Crystal	Symmetry	Case	Functional	Remark	Energy of substitution [eV]
tetragonal HfZr2TiO8	I-4, tetragonal	La dopant on a Zr site (4-fold site), 1 in 8	WC	doubtful: it includes the strain energy of another functional's geometry	2.9
antifluorite lithium sulphide	Fm-3m, cubic	Ni dopant on a Li site, 1 in 32	PET-OMat-S (machine-learned potential)	-	2.7
Al2SeS	P-6m2	N substituting for S, 1 in 8	PBE+D3(BJ)	-	1.6
WMoO6	P4/nmm	N substituting for O (next to 1 W), 1 in 24	WC	doubtful: it includes the strain energy of another functional's geometry	4.9
ilmenite-type MgSnO3	R-3	Ta substituting for Sn, 1 in 8	r2SCAN+rVV10	doubtful: it includes the strain energy of another functional's geometry	-2.0
cubic ordered Al0.25In0.75P	P-43m, cubic	Ge dopant on an Al site, 1 in 4	PBEsol	-	1.9
rhombohedral CaPbS2	R-3m, rhombohedral	Bi dopant on a S site, 1 in 14	PBEsol	-	3.4
trigonal ordered Sn0.5Si0.5C	P3m1, trigonal	Ta dopant on a Sn site (site 2 of 3), 1 in 9	SevenNet-0 (machine-learned potential)	-	-2.5